{"formula": "Ni2InBi", "sg": "No. 99", "xc": "PBEsol", "formation energy [eV per atom]": 0.1}
{"formula": "Fe2Cr3O8", "sg": "No. 160", "xc": "optB88-vdW", "formation energy [eV per atom]": -1.9}